Computed values

1. Ni8Rh15ZrO32 (P1): r2SCAN+U average volume per atom 11.1 Å^3/atom